In the lab, SiSe2 (phase not stated) shows a band gap of 2.4 eV. We ran PBE0 on SiSe2 (P21/c) and found that its calculated band gap is 4.19 eV.